H at an interstitial site in amorphous InGaZnO4 formed by cooling at 270 K/ps, charge 0, with H bonded to Zn at 1.79 Å, Zn at 1.97 Å, In at 2.30 Å, and 2.30 Å from the nearest O by r²SCAN (remark: a learned potential made the glass) → Bader charge of H -0.22 e